Formula & Symmetry & Case & Method & Result \\
\hline
Hf$_{2}$NiGe$_{2}$ & C2/m & (001)-oriented surface, 8.5 Å thick film & r²SCAN & average nearest-neighbor distance 2.527 Å; film thickness (nucleus to nucleus) 6.899 Å; shortest nearest-neighbor distance 2.334 Å \\
Cu$_{2}$HgSiS$_{2}$Se$_{2}$ & P1 & - & HSE06 & lattice constant a 5.605 Å; cell parameter along the b axis 5.615 Å; unit-cell edge length c 6.631 Å; mass per unit volume 5.695 g/cc; average nearest-neighbor distance 2.280 Å; average distance from Se to its 4 nearest neighbors 2.466 Å \\